We ran r2SCAN+rVV10 on monoclinic Sb(SeO₃)F in #11 and found that its average volume per atom is 16.2 Å³ per atom.

When tetragonal Cs₃AmF₈ in #139 is calculated with r²SCAN, the average volume per atom is 21.9 Å³ per atom.

We ran r²SCAN on monoclinic Ca₂AcSbO₆ in #7 and found that its average volume per atom is 14.0 Å³ per atom.

When MnPt6In in P4/mmm is calculated with r²SCAN, the average volume per atom is 15.6 Å³ per atom.